When the (101) surface of Tl2SeBr6 (space group I4/m) (11.8 Å film) is calculated with GAM, the electron affinity is 4.45 eV.